Calculated properties

gas-phase protolysis SiH3N(CH3)2 + (CH3)3CNH2 → SiH2(N(CH3)2)(NHC(CH3)3) + H2 by ωB97M-V//ωB97X-D3(BJ) (remark: this method missed its lab check on activation energies) → activation enthalpy ΔH‡ at 298 K for the singlet pathway from isolated reactants 133.2 kJ mol⁻¹
Si2H6 adsorbed on Mo(321) precovered with 1.8 acac per nm², 1.67 nm² cell, acac: acetylacetonate by rev-vdW-DF2 (remark: an adsorbed state may be short-lived; only a state on top of the layer, and a chemisorbed one may have been missed; it may split as it lands; the layer has a lower arrangement that the search missed) → d_max(Si-H) within the adsorbate 1.50 Å, adsorbate Si–Si bond length 2.34 Å
O-site Cl dopant in a-InGaZnO4, O position (host bonds before the defect: Ga 1.93 Å, Zn 1.95 Å, Ga 1.97 Å) by HSE06 (remark: a learned potential made the glass; not checked against measurements; one site in one model) → Fermi level, counted upwards from the conduction band minimum, at which the ion takes two electrons and parts into a neutral O vacancy and a distant ion (charge +1) 0.75 eV
monoclinic HfO2 (space group P2_1/c), osmium-for-hafnium substitution (OsHf), charge 0, spin 1, about C1 symmetry, nucleus: Os with 6 O at 1.94 to 2.17 Å, part of the defect and with the most spin by DD-PBE0 on HSE06 geometries → integrated spin magnetization in the atom's Voronoi volume 1.520 electrons
planar-constrained hexagonal h-BeO with 41.7% of the cations replaced by Zn, fully relaxed, single Be28Zn20O48 SQS by LDA (remark: not checked against measurements) → ΔE vs. wurtzite (B4) 269.2 meV per formula unit
low quartz (SiO2), vacancy–hydrogen complex (Va_Si–H_i), total magnetic moment 1 μB for q = 0 and 0 μB for q = -1, metastable configuration at q = -1 by DD-r2SCAN (remark: the carrier moves to other atoms on the way, and a lower barrier may exist; one vibration describes it poorly; such barriers missed their lab check, and real ones can be far lower) → Marcus barrier for hole capture in charge state -1 1.27 eV
Nb2N (space group P-31m), antimony-for-nitrogen substitution (SbN), energetically preferred site among the inequivalent ones by optB86b-vdW on r2SCAN geometries (remark: not checked against measurements) → heat of solution of antimony (references: bulk Sb, N2) 8.86 eV
added W atom in a-GeS2, charge +4, Fermi level at the gap centre, ⟨lowest-energy site⟩ averaged over the simulation cells by r2SCAN+rVV10 on r2SCAN geometries (remark: not checked against measurements; a learned potential made the glass; the guest binds to a flaw of the glass in some cells) → E_sol vs. bulk W 4.20 eV, solution energy relative to a free W atom -4.16 eV